Computed values

Q: What does PBEsol + Landauer transport give for the C54 TiSi2 (131) twin boundary with C substituting for Si (2.74 solute atoms per nm², with a the shortest axis and c the longest) (remark: the same calculation in r2SCAN missed its lab check on pure metals' clean boundaries; may not be converged)?
A: The added area-specific resistance vs. the undoped boundary is 0.050 fΩ m², the AR is 1.97 fΩ m², the electron reflection coefficient R (mean) is 55.1 % and the area-normalized Landauer conductance is 0.2796 ×10¹⁵ S/m².

Q: What does r2SCAN + Landauer transport give for silicon replacing nickel at a Σ5 (210)[001] symmetrical tilt boundary in CsCl-structured NiAl (5.45 solute atoms per nm²) (remark: this method missed its lab check on pure metals' clean boundaries; may not be converged)?
A: The added area-specific resistance vs. the undoped boundary is 0.524 fΩ m², the AR is 1.34 fΩ m², the electron reflection coefficient R (mean) is 57.7 % and the area-normalized Landauer conductance is 0.4302 ×10¹⁵ S/m².

Task: estimate the LAK + Landauer transport result for Ru-decorated Σ5 (210)[001] symmetric tilt GB in face-centred cubic Ir (substituting for Ir, 6.05 solute atoms per nm²) (remark: the same calculation in r2SCAN missed its lab check on pure metals' clean boundaries; the solute hardly binds there; the solute's site lies off the boundary plane; may not be converged).
Answer: added area-specific resistance vs. the undoped boundary 0.126 fΩ m², AR 0.611 fΩ m², electron reflection coefficient R (mean) 55.2 % and area-normalized Landauer conductance 0.9043 ×10¹⁵ S/m²

Task: estimate the LDA + Landauer transport result for Co at the Σ27 (115)[1-10] symmetric tilt grain boundary in fcc Cu (substituting for Cu, 3.01 solute atoms per nm²) (remark: the same calculation in r2SCAN missed its lab check on pure metals' clean boundaries; may depend on the cell's size; the solute hardly binds there; the solute's site lies off the boundary plane; the functionals differ widely on the added resistance; what a magnetic solute adds depends strongly on the functional; may not be converged; the boundary changed form in its last relaxation).
Answer: added area-specific resistance vs. the undoped boundary 0.123 fΩ m², AR 0.242 fΩ m², electron reflection coefficient R (mean) 21.5 % and area-normalized Landauer conductance 0.8897 ×10¹⁵ S/m²

Task: estimate the LAK + Landauer transport result for the asymmetric (2 -3 5)/(-1 0 -1) boundary between MnP-type NiSi grains misoriented by 104° with carbon in interstitial boundary sites (site ranked 47 of 147 from the most stable by a learned potential, 0.79 solute atoms per nm²) (remark: the same calculation in r2SCAN missed its lab check on pure metals' clean boundaries; the solute changed the boundary's structure; may depend on the cell's size; may not be converged).
Answer: added area-specific resistance vs. the undoped boundary 0.040 fΩ m², AR 2.04 fΩ m², average reflection probability R for electrons incident from the (2 -3 5) grain 53.3 %, average reflection probability R for electrons incident from the (-1 0 -1) grain 56.5 % and area-normalized Landauer conductance 0.2684 ×10¹⁵ S/m²

Q: What does PBEsol + Landauer transport give for H at the interface of a Σ7 (0001) twist bicrystal of hcp Ru (interstitial, 0.75 solute atoms per nm²) (remark: the same calculation in r2SCAN missed its lab check on pure metals' clean boundaries; may not be converged)?
A: The added area-specific resistance vs. the undoped boundary is 0.003 fΩ m², the AR is 0.628 fΩ m², the electron reflection coefficient R (mean) is 51.3 % and the area-normalized Landauer conductance is 0.8167 ×10¹⁵ S/m².

Task: estimate the LAK + Landauer transport result for the F impurity in the Σ19 (116)[1-10] symmetric tilt boundary of bcc molybdenum (interstitial, 1.63 solute atoms per nm²) (remark: the same calculation in r2SCAN missed its lab check on pure metals' clean boundaries; may not be converged).
Answer: added area-specific resistance vs. the undoped boundary 0.132 fΩ m², AR 1.03 fΩ m², electron reflection coefficient R (mean) 55.0 % and area-normalized Landauer conductance 0.5351 ×10¹⁵ S/m²

Task: estimate the r2SCAN + Landauer transport result for N at the Σ11 (113)[1-10] symmetric tilt grain boundary in fcc Rh (interstitial, 2.78 solute atoms per nm²) (remark: this method missed its lab check on pure metals' clean boundaries; may not be converged).
Answer: added area-specific resistance vs. the undoped boundary 0.081 fΩ m², AR 0.275 fΩ m², electron reflection coefficient R (mean) 39.3 % and area-normalized Landauer conductance 1.432 ×10¹⁵ S/m²

Q: What does PBEsol + Landauer transport give for Si_Sc substitution at the Σ5 (310)[001] STGB in Cu3Au-type Al3Sc (1.89 solute atoms per nm²) (remark: the same calculation in r2SCAN missed its lab check on pure metals' clean boundaries; the solute changed the boundary's structure; may not be converged)?
A: The added area-specific resistance vs. the undoped boundary is 0.050 fΩ m², the AR is 1.81 fΩ m², the electron reflection coefficient R (mean) is 51.3 % and the area-normalized Landauer conductance is 0.2830 ×10¹⁵ S/m².

Task: estimate the LAK + Landauer transport result for a symmetric [1-10] tilt grain boundary on the (112) plane of C11b MoSi2 containing P in place of Mo (2.44 solute atoms per nm²) (remark: the same calculation in r2SCAN missed its lab check on pure metals' clean boundaries; may not be converged; sensitive to the cell, as the crystal has few channels).
Answer: added area-specific resistance vs. the undoped boundary 13.7 fΩ m², AR 30.1 fΩ m², electron reflection coefficient R (mean) 77.8 % and area-normalized Landauer conductance 0.02582 ×10¹⁵ S/m²

Task: estimate the LAK + Landauer transport result for silicon replacing aluminum at a Σ5 (210)[001] symmetrical tilt boundary in CsCl-structured RuAl (0.84 solute atoms per nm²) (remark: the same calculation in r2SCAN missed its lab check on pure metals' clean boundaries; may not be converged).
Answer: added area-specific resistance vs. the undoped boundary 0.12 fΩ m², AR 2.07 fΩ m², electron reflection coefficient R (mean) 73.3 % and area-normalized Landauer conductance 0.3544 ×10¹⁵ S/m²